When SnTe (R-3m, no. 166) (same cell size and shape as GeTe) is calculated with GGA-PBEsol (remark: doubtful), the density of states within about 0.2 eV of the Fermi level is 0.116 states/eV per atom.
When LaRh3Ga2 (P6/mmm, no. 191) (+1% equibiaxial strain in (0001)) is calculated with GGA-PBEsol, the volume is 17.3 Å³ per atom.